First-principles data

the gas-phase dissociative electron attachment e⁻ + Cr(C2H4)(CO)5 → Cr(CO)5⁻ + C2H4 | PBE0-D3(BJ)//ωB97X-D3(BJ) (remark: not checked against measurements) | 0 K thermochemical limit for the reaction: -1.04 eV
the gas-phase dissociative electron attachment e⁻ + YCl2(OtBu) → YCl2⁻ + OtBu | PBE0-D3(BJ)//ωB97X-D3(BJ) (remark: not checked against measurements) | 0 K thermochemical limit for the reaction: 3.62 eV